{"compound": "Zr3S2Se4", "space_group": "R3, rhombohedral", "method": "PET-OMat-S+D3(BJ) (machine-learned potential)", "lowest optical phonon frequency at Γ (imaginary shown as negative) [cm-1]": 70.90}
{"compound": "scandium silver sulfide Sc5AgS8", "space_group": "F-43m, cubic", "method": "DFT (r2SCAN)", "lowest optical phonon frequency at Γ (imaginary shown as negative) [cm-1]": 82.25, "direction-averaged lattice contribution to the thermal conductivity at 300 K [W m-1 K-1]": 2.966, "κl,avg (300 K, no isotope scattering) [W m-1 K-1]": 2.973}